## ordered In0.5Ga0.5Se (P6_3mc)
PET-OMAD-S+D3(BJ) (machine-learned potential) results
G_VRH: 16.35 GPa
Young's modulus (Voigt–Reuss–Hill average): 42.42 GPa
C11: 75.73 GPa
C12: 26.94 GPa
C13: 14.48 GPa
C33: 56.52 GPa